We ran r2SCAN+D4 on ordered In0.75Al0.25P (R-3m) (+3% axial strain in the [0001] direction) (remark: doubtful) and found that its DOS near E_F (about ±0.2 eV) is 0.457 states/eV per atom.

We ran WC on Fe2CoPd3 (P2/m) and found that its DOS near E_F (about ±0.2 eV) is 0.954 states/eV per atom, its near-E_F spin polarization is -69.77 % and its highest spin magnetic moment among all atomic sites is 3.028 Bohr magnetons.